Simulation summary

GFN1-xTB (tight binding) gives WTiSSe3 (space group No. 156) ((0001) in-plane biaxial strain of +3%, no out-of-plane cell relaxation) a density of states within about 0.2 eV of the Fermi energy of 0.325 states/eV per atom, a strain energy of 16.34 meV atom⁻¹ and an average in-plane stress (σ_xx + σ_yy)/2 (tensile > 0) of 4.516 GPa. PET-MAD-S 1.6+D3(BJ) (machine-learned potential) predicts that CaCdF2I2 (space group No. 166) has a cell volume per atom of 32.6 Å3/atom. LAK predicts that CdSiNSb (space group P3m1) (at 1 GPa) (remark: doubtful: so small a gap may close between the k-points) has a computed band-gap energy of 0.02 eV. PBE+U gives Sr2Ca2Fe9O17 (space group No. 5) a ΔE_f of -2.12 eV/atom. PET-OMAD-S (machine-learned potential) gives CaPb3S2Se2 (space group R-3m) a C44 of 42.55 GPa. PBE+D3(BJ) predicts that In2B2PAs3 (space group No. 160) has a density of states within about 0.2 eV of the Fermi energy of 0.178 states/eV per atom. DFT (PBEsol) gives In2Ga3Sb5 (space group I-4m2) (+2.4% biaxial strain in the (001) plane) an average in-plane stress (σ_xx + σ_yy)/2 (tensile > 0) of 1.522 GPa. DFT (PBE) predicts that InGa2AlO6 (space group No. 8) has a hole effective mass (harmonic mean over directions) of 5.573 m_e. PET-OMat-S (machine-learned potential) gives HfVO4 (space group No. 7) ((001) in-plane biaxial strain of -3%, no out-of-plane cell relaxation) a strain energy of 30.91 meV atom⁻¹ and an average in-plane stress (σ_xx + σ_yy)/2 (tensile > 0) of -16.03 GPa. r2SCAN meta-GGA gives Heusler Co2MnGa (space group Fm-3m) a density of states within about 0.2 eV of the Fermi energy of 0.647 states/eV per atom, a Fermi-surface average of v_F of 2.363 10⁵ m/s, a spin polarization P close to the Fermi level of 18.74 %, a Hill-averaged shear modulus G_H of 101.7 GPa, an E_Hill of 258.5 GPa and a C11 of 258.4 GPa. HSE06 hybrid DFT gives a 2D sheet of PtPdSe2S2 an electron affinity of 4.11 eV. In the lab, AlN (P63mc) shows a band gap of 6.23 eV (300 K). r2SCAN meta-GGA gives AlN (space group No. 187) a computed band-gap energy of 0.76 eV.